{"compound": "Zn0.9Si0.1O1.1–GaN interface", "method": "dielectric-dependent PBE0", "remark": "a learned potential made the glass", "calculated energy gap of the insulator [eV]": 3.747}
{"compound": "amorphous Ga0.9Ta0.1O1.6 on Ge", "method": "dielectric-dependent PBE0", "remark": "a learned potential made the glass; this method failed its lab check", "calculated energy gap of the insulator [eV]": 4.998}
{"compound": "amorphous B0.6Ba0.4O1.11N0.12 on Si", "method": "dielectric-dependent PBE0", "remark": "a learned potential made the glass; this method failed its lab check", "calculated energy gap of the insulator [eV]": 6.513}
{"compound": "Sr0.7Y0.3O1.15–GaN interface", "method": "dielectric-dependent PBE0", "remark": "a learned potential made the glass", "calculated energy gap of the insulator [eV]": 4.670}
{"compound": "Al0.8La0.2O0.91N0.39–InP interface", "method": "dielectric-dependent PBE0", "remark": "a learned potential made the glass; this method failed its lab check", "calculated energy gap of the insulator [eV]": 4.984}
{"compound": "amorphous Nb0.7Pr0.3O1.6N0.4 on GaN", "method": "dielectric-dependent PBE0", "remark": "a learned potential made the glass; 4f levels left out", "calculated energy gap of the insulator [eV]": 3.885}
{"compound": "amorphous Hf0.9Sc0.1O1.95 on AlGaAs2", "method": "dielectric-dependent PBE0", "remark": "a learned potential made the glass; this method failed its lab check", "calculated energy gap of the insulator [eV]": 6.061}
{"compound": "AlN0.78O0.33–single-layer WSe2 interface", "method": "dielectric-dependent PBE0", "remark": "a learned potential made the glass; this method failed its lab check", "calculated energy gap of the insulator [eV]": 4.363}
{"compound": "Hf0.8Mg0.2O1.1N0.47–Si interface", "method": "dielectric-dependent PBE0", "remark": "a learned potential made the glass; this method failed its lab check", "calculated energy gap of the insulator [eV]": 4.487}
{"compound": "Hf0.6Al0.4O1.8–GaN interface", "method": "dielectric-dependent PBE0", "remark": "a learned potential made the glass", "calculated energy gap of the insulator [eV]": 6.585}
{"compound": "Ta0.9La0.1O1.46N0.63–GaN interface", "method": "dielectric-dependent PBE0", "remark": "a learned potential made the glass", "calculated energy gap of the insulator [eV]": 3.974}
{"compound": "Nb0.9Hf0.1O2.1N0.23–InAs interface", "method": "dielectric-dependent PBE0", "remark": "a learned potential made the glass; this method failed its lab check", "calculated energy gap of the insulator [eV]": 4.478}
{"compound": "Zn0.6Al0.4O0.73N0.31–4H-SiC interface", "method": "dielectric-dependent PBE0", "remark": "a learned potential made the glass", "calculated energy gap of the insulator [eV]": 3.610}
{"compound": "Zr0.1Hf0.9O2–Si interface", "method": "dielectric-dependent PBE0", "remark": "a learned potential made the glass; this method failed its lab check", "calculated energy gap of the insulator [eV]": 6.125}
{"compound": "Si0.5Ti0.5O1.22N0.52–GaN interface", "method": "dielectric-dependent PBE0", "remark": "a learned potential made the glass", "calculated energy gap of the insulator [eV]": 4.575}
{"compound": "In2O3–InP interface", "method": "dielectric-dependent PBE0", "remark": "a learned potential made the glass; this method failed its lab check", "calculated energy gap of the insulator [eV]": 2.353}
{"compound": "amorphous Hf0.5Sc0.5O1.27N0.32 on GaN", "method": "dielectric-dependent PBE0", "remark": "a learned potential made the glass", "calculated energy gap of the insulator [eV]": 4.716}
{"compound": "Sr0.8Dy0.2O1.1–GaN interface", "method": "dielectric-dependent PBE0", "remark": "a learned potential made the glass; 4f levels left out", "calculated energy gap of the insulator [eV]": 4.544}
{"compound": "Al0.5Si0.5O0.39N0.91–GaN interface", "method": "dielectric-dependent PBE0", "remark": "a learned potential made the glass", "calculated energy gap of the insulator [eV]": 4.910}
{"compound": "amorphous Ho0.9Ca0.1O1.45 on GaN", "method": "dielectric-dependent PBE0", "remark": "a learned potential made the glass; 4f levels left out", "calculated energy gap of the insulator [eV]": 5.457}
{"compound": "amorphous Si1O1.71N0.19 on monolayer WSe2", "method": "dielectric-dependent PBE0", "remark": "a learned potential made the glass; this method failed its lab check", "calculated energy gap of the insulator [eV]": 8.546}
{"compound": "amorphous Al0.5Ba0.5O0.76N0.33 on GaN", "method": "dielectric-dependent PBE0", "remark": "a learned potential made the glass", "calculated energy gap of the insulator [eV]": 3.385}
{"compound": "Pr0.8Al0.2O1.5–4H-SiC interface", "method": "dielectric-dependent PBE0", "remark": "a learned potential made the glass; 4f levels left out", "calculated energy gap of the insulator [eV]": 5.249}
{"compound": "Zr0.8La0.2O1.38N0.35–GaN interface", "method": "dielectric-dependent PBE0", "remark": "a learned potential made the glass", "calculated energy gap of the insulator [eV]": 4.127}